Computed values

When the reaction HfCp(NMe2)3 → Hf(C5H5)(NMe2)2* + NMe2* (HfCp(NMe2)3 = (cyclopentadienyl)tris(dimethylamido)hafnium) at a full inhibitor layer of ethanethiol (bound by EtSH → C2H5S* + ½ H2; 6.3 per nm²), less one molecule per cell, on bare Ru(0001) (1.57 nm² cell, gas at 10 Pa) is calculated with transition-state theory on r2SCAN+rVV10 (remark: not checked against measurements; from a constrained structure, not a true saddle; the final products' energy is unknown; with estimated vibrations), the log10(net TOF / s⁻¹) at 150 °C, without competing reactions is -53.2, the log10(net TOF / s⁻¹) at 250 °C, without competing reactions is -44.3 and the log10(net TOF / s⁻¹) at 350 °C, without competing reactions is -38.3.
When the reaction O-H* + butanal → O-(butanal·H)* on amorphous Al2O3 with 7.2 OH per nm² (1.11 nm² cell, gas at 10 Pa) is calculated with transition-state theory on optB88-vdW//r2SCAN+rVV10 (remark: r2SCAN+rVV10 missed its lab check on sticking probabilities; includes a surface proton's move; one patch of a glass that a learned potential made; other bonds change too; the product can fall back, so it assumes a further step that takes 1 s; the slab has a lower form; with estimated vibrations), the log10(net TOF / s⁻¹) at 150 °C, without competing reactions is -13.3, the log10(net TOF / s⁻¹) at 250 °C, without competing reactions is -13.6, the log10(net TOF / s⁻¹) at 350 °C, without competing reactions is -13.8 and the log10(net TOF / s⁻¹) at 450 °C, without competing reactions is -13.9.
We ran transition-state theory on ωB97M-V//r2SCAN+rVV10 on the reaction O-H* + HfCp2Me2 → O-Hf(C5H5)2Me* + CH4 (HfCp2Me2 = bis(cyclopentadienyl)dimethylhafnium) at a full inhibitor layer of (dimethylamino)trimethylsilane (bound by SiMe3(NMe2) + H* → SiC3H9* + C2H7N; 2.8 per nm²), less one molecule per cell, on amorphous SiO2 film surface with an areal OH density of 4.1/nm² (A = 1.45 nm², P = 10 Pa) (remark: not checked against measurements; one patch of a glass that a learned potential made; the slab has a lower form; with estimated vibrations) and found that its log10(net TOF / s⁻¹) at 150 °C, without competing reactions is -5.3, its log10(net TOF / s⁻¹) at 250 °C, without competing reactions is -4.7 and its log10(net TOF / s⁻¹) at 350 °C, without competing reactions is -4.3.
When the reaction [C4H11O3Si]* + Ru(tmm)(CO)3 → [C4H11O3Si]Ru(tmm)(CO)2* + CO (Ru(tmm)(CO)3 = tricarbonyl(trimethylenemethane)ruthenium) at a full inhibitor layer of butyltrihydroxysilane (bound by Si(nBu)(OH)3 → SiC4H11O3* + ½ H2; 5.6 per nm²), less one molecule per cell, on clean TiN(100) (A = 1.78 nm², P = 10 Pa) is calculated with transition-state theory on rev-vdW-DF2//r2SCAN+rVV10 (remark: not checked against measurements; from a constrained structure, not a true saddle; the final products' energy is unknown; with estimated vibrations), the log10(net TOF / s⁻¹) at 150 °C, without competing reactions is -47.9, the log10(net TOF / s⁻¹) at 250 °C, without competing reactions is -39.2 and the log10(net TOF / s⁻¹) at 350 °C, without competing reactions is -33.3.
When the reaction Ru(dmbd)(CO)3 → Ru(CO)3* + dmbd* (Ru(dmbd)(CO)3 = tricarbonyl(2,3-dimethylbutadiene)ruthenium) at a full inhibitor layer of ethanol (bound by EtOH → C2H5O* + ½ H2; 4.7 per nm²), less one molecule per cell, on clean Cu(111) surface (A = 1.48 nm², P = 10 Pa) is calculated with transition-state theory on rev-vdW-DF2//r2SCAN+rVV10 (remark: not checked against measurements; a by-product's leaving isn't counted; from a constrained structure, not a true saddle; the inhibitors move aside, over an unknown barrier; the product can fall back, so it assumes a further step that takes 1 s; with estimated vibrations), the log10(net TOF / s⁻¹) at 150 °C, without competing reactions is -8.8, the log10(net TOF / s⁻¹) at 250 °C, without competing reactions is -9.9 and the log10(net TOF / s⁻¹) at 350 °C, without competing reactions is -10.6.
We ran transition-state theory on ωB97M-V//r2SCAN+rVV10 on the reaction [C5H7O2]* + HfCp(OMe)3 → OMe* + [C5H7O2]Hf(C5H5)(OMe)2 (HfCp(OMe)3 = (cyclopentadienyl)trimethoxohafnium) at a full inhibitor layer of acetylacetone (enol) (bound by Hacac + NH2* → C5H7O2* + NH3; 3.4 per nm²), less one molecule per cell, on a-Si3N4 with 4.3 NH2/nm² and 4.3 NH/nm² (A = 1.16 nm², P = 10 Pa) (remark: not checked against measurements; an unconfirmed saddle; its edge-sharing tetrahedra may be unusually reactive; one patch of a glass that a learned potential made; the slab has a lower form; with estimated vibrations) and found that its log10(net TOF / s⁻¹) at 150 °C, without competing reactions is -27.8, its log10(net TOF / s⁻¹) at 250 °C, without competing reactions is -23.6 and its log10(net TOF / s⁻¹) at 350 °C, without competing reactions is -20.8.
We ran transition-state theory on optB88-vdW//r2SCAN+rVV10 on the reaction C4H9S* + H2 → BuSH + H* at a full inhibitor layer of butanethiol (bound by BuSH + OH* → C4H9S* + H2O; 3.0 per nm²) on hydroxylated m-ZrO2(-111) surface (4.5 bridging OH/nm²) (A = 1.33 nm², P = 10 Pa) (remark: r2SCAN+rVV10 missed its lab check on layers' densities and losses; a higher saddle may lie on the way; the loss may only thin the layer; the reference surface relaxed to a lower form; the surface rearranged as it relaxed) and found that its log10(net TOF / s⁻¹) at 150 °C, without competing reactions is -15.8, its log10(net TOF / s⁻¹) at 250 °C, without competing reactions is -11.2, its log10(net TOF / s⁻¹) at 350 °C, without competing reactions is -8.2 and its log10(net TOF / s⁻¹) at 450 °C, without competing reactions is -6.0.
When the reaction HfCp(NMe2)3 → C11H22HfN3* + H* (by C-H scission; HfCp(NMe2)3 = (cyclopentadienyl)tris(dimethylamido)hafnium) at a full inhibitor layer of bis(dimethylamino)dimethylsilane (bound by SiMe2(NMe2)2 → SiC4H12N* + C2H6N*; 1.3 per nm²), less one molecule per cell, on bare W(110) (1.48 nm² cell, gas at 10 Pa) is calculated with transition-state theory on r2SCAN+rVV10 (remark: not checked against measurements; an unconfirmed saddle; assumes that the H is carried off; with estimated vibrations), the log10(net TOF / s⁻¹) at 150 °C, without competing reactions is 4.1, the log10(net TOF / s⁻¹) at 250 °C, without competing reactions is 4.1 and the log10(net TOF / s⁻¹) at 350 °C, without competing reactions is 4.0.
When the reaction [C5H14NSi]* + GaMe3 → Me* + [C5H14NSi]GaMe2* (GaMe3 = trimethylgallium) at a full inhibitor layer of (dimethylamino)trimethylsilane (bound by SiMe3(NMe2) → SiC5H14N* + ½ H2; 2.0 per nm²) on clean Mo(110) surface (A = 1.54 nm², P = 10 Pa) is calculated with transition-state theory on rev-vdW-DF2//r2SCAN+rVV10 (remark: not checked against measurements; from a constrained structure, not a true saddle; the product can fall back, so it assumes a further step that takes 1 s; with estimated vibrations), the log10(net TOF / s⁻¹) at 150 °C, without competing reactions is -16.9, the log10(net TOF / s⁻¹) at 250 °C, without competing reactions is -16.4 and the log10(net TOF / s⁻¹) at 350 °C, without competing reactions is -16.1.
We ran transition-state theory on rev-vdW-DF2//r2SCAN+rVV10 on the reaction Ru(EtCp)2 → C14H17Ru* + H* (by C-H scission; Ru(EtCp)2 = bis(ethylcyclopentadienyl)ruthenium) at a full inhibitor layer of 3-hexyne (bound by hexyne → C6H9* + ½ H2; 3.4 per nm²) on clean Co(0001) surface (A = 1.47 nm², P = 10 Pa) (remark: not checked against measurements; a higher saddle may lie on the way; an unconfirmed saddle; assumes that the H is carried off; with estimated vibrations) and found that its log10(net TOF / s⁻¹) at 150 °C, without competing reactions is -17.9, its log10(net TOF / s⁻¹) at 250 °C, without competing reactions is -14.7 and its log10(net TOF / s⁻¹) at 350 °C, without competing reactions is -12.6.
We ran transition-state theory on rev-vdW-DF2//r2SCAN+rVV10 on the reaction Ru(tmm)(CO)3 → Ru(tmm)(CO)2* + CO* (Ru(tmm)(CO)3 = tricarbonyl(trimethylenemethane)ruthenium) at a full inhibitor layer of acetic acid (bound by AcOH → C2H3O2* + H*; 3.2 per nm²), less one molecule per cell, on pristine C54-TiSi2(001) (A = 1.57 nm², P = 10 Pa) (remark: not checked against measurements; a spectator ligand has slipped on or left its metal; from a constrained structure, not a true saddle; its electronic state is in doubt; the product can fall back, so it assumes a further step that takes 1 s; the slab has a lower form; with estimated vibrations) and found that its log10(net TOF / s⁻¹) at 150 °C, without competing reactions is -12.9, its log10(net TOF / s⁻¹) at 250 °C, without competing reactions is -13.3 and its log10(net TOF / s⁻¹) at 350 °C, without competing reactions is -13.6.
We ran transition-state theory on r2SCAN+rVV10 on the reaction C6H6N* + H2 → aniline + H* at a full inhibitor layer of aniline (bound by aniline + OH* → C6H6N* + H2O; 3.9 per nm²) on amorphous Ta2O5 film surface with an areal OH density of 4.7/nm² (A = 1.27 nm², P = 10 Pa) (remark: this method missed its lab check on layers' densities and losses; one patch of a glass that a learned potential made; the loss may only thin the layer; the slab has a lower form) and found that its log10(net TOF / s⁻¹) at 150 °C, without competing reactions is -12.1, its log10(net TOF / s⁻¹) at 250 °C, without competing reactions is -9.3, its log10(net TOF / s⁻¹) at 350 °C, without competing reactions is -7.4 and its log10(net TOF / s⁻¹) at 450 °C, without competing reactions is -6.0.
We ran transition-state theory on optB88-vdW//r2SCAN+rVV10 on the reaction O-H* + Hf(NMe2)4 → O-Hf(NMe2)3* + HNMe2 (Hf(NMe2)4 = tetrakis(dimethylamido)hafnium) at a full inhibitor layer of hexanethiol (bound by HexSH + OH* → C6H13S* + H2O; 4.2 per nm²) on amorphous HfO2 film surface with an areal OH density of 6.7/nm² (A = 1.19 nm², P = 10 Pa) (remark: not checked against measurements; a higher saddle may lie on the way; from a constrained structure, not a true saddle; one patch of a glass that a learned potential made; the top may be a constrained point on the way into the layer; with estimated vibrations) and found that its log10(net TOF / s⁻¹) at 150 °C, without competing reactions is -33.6, its log10(net TOF / s⁻¹) at 250 °C, without competing reactions is -28.7 and its log10(net TOF / s⁻¹) at 350 °C, without competing reactions is -25.4.
When the reaction N-H* + HfI4 → N-HfI3* + HI on AlN(0001) with 3/4 ML NH2 and 1/4 ML NH3 on the top-layer Al atoms (A = 1.00 nm², P = 10 Pa) is calculated with transition-state theory on HSE06-D3(BJ)//r2SCAN+rVV10 (remark: r2SCAN+rVV10 missed its lab check on sticking probabilities; the adsorbed by-product has given its proton to another atom; the polar slab has an unscreened field), the log10(net TOF / s⁻¹) at 150 °C, without competing reactions is 4.0, the log10(net TOF / s⁻¹) at 250 °C, without competing reactions is 3.9, the log10(net TOF / s⁻¹) at 350 °C, without competing reactions is 3.9 and the log10(net TOF / s⁻¹) at 450 °C, without competing reactions is 3.9.
We ran transition-state theory on r2SCAN+rVV10 on the reaction Si-H* + B2H6 → Si-B2H5* + H2 on Si(100)-(2×1), with one H on each dimer atom (1.18 nm² cell, gas at 10 Pa) (remark: this method missed its lab check on sticking probabilities; a lower path may exist; other bonds change too) and found that its log10(net TOF / s⁻¹) at 150 °C, without competing reactions is -12.2, its log10(net TOF / s⁻¹) at 250 °C, without competing reactions is -9.4, its log10(net TOF / s⁻¹) at 350 °C, without competing reactions is -7.5 and its log10(net TOF / s⁻¹) at 450 °C, without competing reactions is -6.1.